DFT results

When CdSc₂Zn₅ (No. 38) is calculated with DFT-PBEsol, the cell volume per atom is 17 Å³ per atom.
We ran PET-OMat-S (machine-learned potential) on LaRu₁₂ (No. 139) and found that its cell volume per atom is 16 Å³ per atom.